Computed values

compound	system	functional	remark	result
Ni(CH2CHCH2)2 adsorbed on (111)-oriented, Ni/Si-terminated NiSi after prior adsorption of 2.6 H atoms per nm²	1.16 nm² cell	rev-vdW-DF2	this method missed its lab check on clean surfaces; the layer rearranges into a higher form than its reference, and a lower one may exist	chemisorption or physisorption energy (negative if bound) -2.32 eV; weakening of adsorption relative to the clean surface (positive if weaker) 0.89 eV
SiH3(NMe2) adsorbed on β-Si3N4(0001) with 6.0 Si-H and 6.0 NH per nm²	coverage 0.67 per nm², intact	r²SCAN+rVV10	not checked against measurements	E_slab+ads − E_slab − E_ads,free -0.48 eV
adsorbed NH3 on Ir(111) with preadsorbed O at 9.7 atoms/nm²	1.03 nm² cell	RPBE//rev-vdW-DF2	the same calculation in rev-vdW-DF2 missed its lab check on clean surfaces; the layer rearranges into a higher form than its reference, and a lower one may exist; the search may have missed a lower arrangement of the layer	chemisorption or physisorption energy (negative if bound) -0.53 eV; weakening of adsorption relative to the clean surface (positive if weaker) 0.21 eV
adsorbed Zn(C2H5)2 on Ru(0001) with preadsorbed Cl at 5.9 atoms/nm²	1.02 nm² cell	rev-vdW-DF2	this method missed its lab check on clean surfaces; an adsorbed state may be short-lived; only a state on top of the layer, and a chemisorbed one may have been missed	chemisorption or physisorption energy (negative if bound) -0.49 eV